DFT results

the gas-phase protolysis Pt(MeCp)(CH3)3 + HCOOH → Pt(HCOO)(MeCp)(CH3)2 + CH4; PBE0-D3(BJ)//ωB97X-D3(BJ) (remark: the same calculation in ωB97M-V missed its lab check on transition metals' reaction enthalpies); ΔH_rxn at 298 K: -25.9 kJ/mol
gaseous TiCl3(NH2), name: amidotrichlorotitanium; ωB97M-V//ωB97X-D3(BJ); Ti 3d character of the excess-electron orbital in the relaxed anion: 77 %; Cl 3p character of the excess-electron orbital in the relaxed anion: 13 %; excess-electron orbital weight outside the occupied free-atom shells (relaxed anion): 8 %; √⟨r²⟩ of the excess-electron orbital at the anion's equilibrium structure: 1.3 Å
Cu single atom on defective free-standing 1H-MoSe2 monolayer with a seven-atom vacancy (1 Mo + its 6 Se neighbours); HSE06+rVV10 on r²SCAN+rVV10 geometries (remark: the same calculation in r2SCAN+rVV10 missed its lab check; the empty opening is metastable); E_ads at the most favorable site, referenced to the isolated atom, positive for binding: 3.69 eV; most favorable site energy, adatom on the perfect sheet as reference: -2.43 eV
bare Rh(111), reaction aniline → NHPh* + H* (by N-H scission), 0.99 nm² cell; r²SCAN+rVV10 (remark: r2SCAN+rVV10's magnetism here may be an artefact); q_B(reacting Rh, TS) from Bader charge analysis: 0.09 e; q_B(reacting N, TS) from Bader charge analysis: -1.08 e; q_B(reacting H, TS) from Bader charge analysis: 0.16 e
gaseous Co(SiH3)(CO)2, name: dicarbonyl(silyl)cobalt; B2GP-PLYP-D3(BJ)//ωB97X-D3(BJ) (remark: not checked against measurements; a ground state's spin is unsure; spin-contaminated); ionization energy (adiabatic, cation rearranged): 7.13 eV; adiabatic EA: 1.32 eV
Pt(111) with adsorbed CF3; optB88-vdW//rev-vdW-DF2 (remark: the same calculation in rev-vdW-DF2 missed its lab check); formation energy referenced to gas-phase HF, CH4 and H2: 1.90 eV
substitutional O on the N site at the 180° domain wall lying in the (10-10) plane of wurtzite AlN, zigzag IDB*, ε_xx = ε_yy = -2% with z along the polar axis, charge q = +1, 1 defect per 92 Å² of domain wall, wall displaced as a flat plane; r²SCAN on r²SCAN+rVV10 geometries (remark: not checked against measurements); domain-wall motion barrier without the defect, for the same wall area: 3.798 eV
reaction Ru(EtCp)2* → Ru(EtCp)* + (EtCp)* on Ru(0001) precovered with 10.1 H per nm², 1.59 nm² of surface per periodic cell; harmonic transition-state theory on RPBE//rev-vdW-DF2 (remark: the search may have missed a lower arrangement of the layer; DFT didn't follow the whole path; may be too fast, as any rise to the separated fragments isn't counted; the reactant is unbound in this method, so this means little); lg(k_fwd/s⁻¹) at 200 °C: -5.2; lg(k_fwd/s⁻¹) at 300 °C: -2.0; lg(k_fwd/s⁻¹) at 400 °C: 0.3
α-quartz silica (P3_221, trigonal), Zr–vacancy complex (Zr_{Si}–V_{Si}), q = -1, S = 1/2, approximately C1 symmetry; DD-PBE0 on HSE06 geometries; sum of O atomic spin populations: 1.00 electrons; sum of Si atomic spin populations: 0.00 electrons; sum of Zr atomic spin populations: 0.00 electrons
polar orthorhombic (Pca21) ZrO2 with Ta on 3.12% of the cation sites and N on 1.56% of the anion sites, stress-free, one quasi-random Zr31TaO63N cell, uniform polarization reversal with oxygen crossing the cation planes, through Pbcm; r2SCAN (remark: not checked against measurements); energy barrier for polarization reversal: 140.9 meV per formula unit; energy offset of the reversed-polarization state from the starting state, without dopant migration: 4.1 meV per formula unit; ½ΔP on switching, c-axis component: 67.8 μC/cm2
TiI4* + SiH3* → TiI3* + SiH3I* step on the (111) surface of C54-phase TiSi2 with Si termination; optB88-vdW//rev-vdW-DF2 (remark: the same calculation in rev-vdW-DF2 missed its lab check); activation energy E_a (reference: reactants adsorbed separately): 0.44 eV
bare (0001)-oriented β-Si3N4 surface, surface Si atom (bonded to 3 N, and to Cl of the adsorbate; 0.2 Å below the adsorbate-free surface's top heavy atom) beside reacted SiMe3Cl (split into C3H8Si (on N and Si), H (on N) and Cl (on Si)), coverage = 0.67/nm2; r²SCAN on r²SCAN+rVV10 geometries (remark: the surface is metastable, as it has a lower form; other products may be lower); Bader effective charge of silicon in the ground state: 3.04 e; Bader charge of Si with the core hole (hole charge included): 2.85 e
ferromagnetic Ni(100) slab with one S-for-Ni substitution 3.4 Å below the surface; r²SCAN+rVV10 on rescaled rev-vdW-DF2 geometries (remark: the same calculation in rev-vdW-DF2 missed its lab check on pure metals); formation energy of substitutional S from gaseous H2S, yielding H2 gas and ferromagnetic bulk Ni: 0.50 eV; segregation energy relative to the equivalent site 5.2 Å below the surface (negative if this site is favored): -0.02 eV
O-deficient, Sb-doped monoclinic Hf0.5Zr0.5O2 (P21/c), 6.25% of cation sites holding Sb and 1.56% of O sites empty for charge neutrality, fully relaxed, single Hf15Zr15Sb2O63 SQS; r²SCAN+rVV10; CN_eff(O): 3.4; average bond length of O: 2.135 Å
transformation of Zr(OH)3(OHf(OH)3) into Hf(OH)3(OOH) and Zr(OH)4 by reaction with H2O2 under aqueous conditions, in pure water, 1 M undissociated molecules, continuum solvation only; r²SCAN-D4/SMD//B3LYP-D4 (remark: checked against only a few measurements); ΔG at 25 °C: -1.1 kJ/mol
a C dangling bond (backed by three Si, a C adatom over a second-layer C) near the interface of nitrided SiO2 on the polar faces of 4H-SiC, 0.4 Å into the amorphous SiO2 from interface 1, the Si face, (0001), of 4H-SiC against nitrided SiO2; HISS (remark: one site in one model; shallow levels aren't counted); most stable defect charge state at the valence-band edge of 4H-SiC: 1 e; stable charge state at the CBM of 4H-SiC: 0.00 e